Computed values

With DFT-r2SCAN, we obtain for B on Ga's site next to a vacancy of Ga in wurtzite GaN (P63mc) (charge 0, C1 symmetry, local vibrational mode: the 3rd highest of 6, in a phonon gap) (remark: the ground state's spin is unsure) a mode kinetic energy fraction on N at 1.65 Å from the defect B atom (higher value of 2 such neighbors) of 0.20, a squared amplitude of the normalised mass-weighted eigenvector on one N atom at a distance of 1.59 Å from the defect B of 0.18, a kinetic energy distribution (KED) fraction for the more weakly contributing of 2 N atoms located 1.65 Å from the defect B of 0.17, a fractional contribution of the defect's boron atom to the kinetic energy of the mode of 0.15 and a squared amplitude of the normalised mass-weighted eigenvector on one N atom at a distance of 1.67 Å from the defect B of 0.15.